Calculated properties

Q: What does LDA give for a (010) slab of ordered Zr0.5Ti0.5Si (Pmc2_1, #26) (5.1 Å film)?
A: The mean density of states in a window of roughly ±0.2 eV centred on EF is 1.183 states/eV per atom.

Q: What does GGA-PBE give for ordered Si0.375Ge0.625 (P-43m, #215)?
A: The cell length a is 5.649 Å, the crystallographic density Dx is 4.122 g/cm^3, the avg. NN distance rNN is 2.441 Å and the mean interatomic distance between silicon and its 4 nearest neighbouring atoms is 2.436 Å.

Task: estimate the rev-vdW-DF2 result for AgBiPCl (R3m, #160).
Answer: cell volume per atom 23.5 Å³/atom

Task: estimate the MACE-MPA-0 (machine-learned potential) result for NbWB2 (Amm2).
Answer: cell volume per atom 11.0 Å³/atom